Calculated properties

CrGeO3 (space group Pmma), spins ferromagnetic by r2SCAN+rVV10 -> formation energy from the elements -1.84 eV atom⁻¹
tetragonal CdMg2Sc (space group I4/mmm) by PET-OMat-S (machine-learned potential) (remark: without LO-TO splitting) -> highest-frequency Γ mode without LO–TO splitting 239 cm-1
tetragonal BiCuSn (space group I4mm) by DFT (LDA) -> bulk modulus 69 GPa
tetragonal OTa (space group P4/nmm) by r2SCAN+rVV10 (remark: doubtful: it includes the strain energy of another functional's geometry) -> formation energy from the elements -1.90 eV atom⁻¹